Computed values

crystal & space group & case & method & remark & result \\
\hline
tetragonal AlPd6Mn & P4/mmm & neutral Al(Mn) center, simulation box of 32 atoms & r2SCAN+rVV10 & - & density of states within about 0.4 eV of the Fermi level 0.745 states/eV per atom; spin polarisation near the Fermi level -0.93 %; net spin moment of the cell 13.76 μB; largest spin moment on one atom 4.236 μB \\
monoclinic ordered PtSSe0.75Te0.25 & Pm & neutral V(Pt) center (site 3 of 4), simulation box of 24 atoms & r2SCAN+D3(BJ)-ATM & - & density of states within about 0.4 eV of the Fermi level 0.211 states/eV per atom \\
tetragonal Au3Y2Ca & P4/mmm & - & HSE06 hybrid DFT & - & density of states within about 0.4 eV of the Fermi level 0.483 states/eV per atom \\
AgSeO3 & - & neutral O vacancy (3-fold site) in a sheet, 20-atom cell & TM & - & density of states within about 0.4 eV of the Fermi level 0.349 states/eV per atom \\
CrNiGe & Cmcm & neutral Ge vacancy, 24-atom cell & HSEsol & - & density of states within about 0.4 eV of the Fermi level 0.225 states/eV per atom; net spin moment of the cell 0.002 μB; largest spin moment on one atom 3.463 μB \\
rhombohedral Y8CSe3S4 & R-3m & neutral C(S) center (site 2 of 2), simulation box of 32 atoms & MS0 & - & density of states within about 0.4 eV of the Fermi level 0.303 states/eV per atom \\
tetragonal ordered LaIr2Si1.75Ge0.25 & I-42m & - & DFT (PBEsol) & - & density of states within about 0.4 eV of the Fermi level 0.539 states/eV per atom; energy of mixing from LaIr2Ge2 and LaIr2Si2 in the P4/nmm structure -2.190 meV/atom \\
monoclinic In3Pd6Ag3AuNi2 & Cm & - & r2SCAN meta-GGA & doubtful & density of states within about 0.4 eV of the Fermi level 0.528 states/eV per atom; spin polarisation near the Fermi level -33.42 %; largest spin moment on one atom 1.126 μB; energy of mixing from AuAgPd2In and NiAgPd2In in the R3m structure 7.862 meV/atom \\
MgSc2Au & P4/mmm & Ag substituting for Mg, 1 in 8 & N12 & - & density of states within about 0.4 eV of the Fermi level 0.920 states/eV per atom \\
TiCr2 & Fd-3m & Mn substituting for Cr, 1 in 16 & AM05 & - & density of states within about 0.4 eV of the Fermi level 0.667 states/eV per atom \\
orthorhombic MnY2KO5 & Immm & - & optB86b-vdW & - & density of states within about 0.4 eV of the Fermi level 0.180 states/eV per atom; spin polarisation near the Fermi level 93.31 %; largest spin moment on one atom 3.556 μB \\
RuCu3Al6 & P3m1 & - & HSE06 hybrid DFT & - & density of states within about 0.4 eV of the Fermi level 0.176 states/eV per atom \\
InTi2N MAX phase & - & Gd(In) center, substituted fraction x = 1/8 & r2SCAN meta-GGA & doubtful: the cells may be in different spin or electronic states, so their differences needn't come from the stated change & density of states within about 0.4 eV of the Fermi level 0.544 states/eV per atom \\
tetragonal Hf3Si2 & P4/mbm & - & r2SCAN+SOC & - & density of states within about 0.4 eV of the Fermi level 0.620 states/eV per atom \\
orthorhombic AlPdY & Pnma & neutral N(i) center, simulation box of 24 atoms & AM05 & - & density of states within about 0.4 eV of the Fermi level 0.494 states/eV per atom \\
kotulskite (PdTe) & - & Cl(Te) center, substituted fraction x = 1/16 & r2SCAN meta-GGA & - & density of states within about 0.4 eV of the Fermi level 0.513 states/eV per atom \\
hexagonal Ta4C2SbAs & P-6m2 & Si(As) center, substituted fraction x = 1/4 & DFT (PBEsol) & - & density of states within about 0.4 eV of the Fermi level 0.374 states/eV per atom \\
tetragonal Ir2HfY & P4/mmm & Na(Hf) center, substituted fraction x = 1/8 & r2SCAN meta-GGA & - & density of states within about 0.4 eV of the Fermi level 0.405 states/eV per atom \\
orthorhombic MoTa2W6Nb3 & Immm & - & r2SCAN meta-GGA & - & density of states within about 0.4 eV of the Fermi level 0.577 states/eV per atom; shear modulus (Hill average) 94.48 GPa; Young's modulus (Hill average) 252.7 GPa; energy of mixing from NbW2Mo and NbW2Ta in the Immm structure -6.125 meV/atom; Poisson's ratio (Hill average) 0.337; longitudinal speed of sound in a polycrystal 5.004 km/s \\
orthorhombic CuPt4La2Si3 & C222 & neutral V(La) center, simulation box of 40 atoms & N12-SX & - & density of states within about 0.4 eV of the Fermi level 0.406 states/eV per atom \\
monoclinic Zr2HfBa3P6 & C2/m & - & HSE06 hybrid DFT & - & density of states within about 0.4 eV of the Fermi level 0.104 states/eV per atom; highest zone-centre vibration of the computed cell 318.2 cm⁻¹; energy of mixing from BaZrP2 and BaHfP2 in the R-3m structure 0.377 meV/atom \\
tetragonal Sn2Co & I4/mcm & Fe(Co) center, substituted fraction x = 1/8 & DFT-LDA & - & density of states within about 0.4 eV of the Fermi level 0.671 states/eV per atom \\
MnP-type WP & Pnma & B(P) center, substituted fraction x = 1/16 & r2SCAN meta-GGA & - & density of states within about 0.4 eV of the Fermi level 0.409 states/eV per atom \\
monoclinic Al8Mo3 & C2/m & Cd(Al) center (site 2 of 4), substituted fraction x = 1/24 & HSE06 hybrid DFT & - & density of states within about 0.4 eV of the Fermi level 0.177 states/eV per atom \\